Calculated properties

According to r²SCAN+rVV10 on rescaled r²SCAN geometries, the V_Ti–F complex in TiN (space group No. 225) (F coordinated by 3 Ti and 4 N) (remark: not checked against measurements) has a binding energy of interstitial fluorine to the vacancy excluding ZPE (positive for attraction) of 2.02 eV and an Eb(F–vacancy) for interstitial F (positive = bound, incl. r²SCAN ZPE) of 2.04 eV.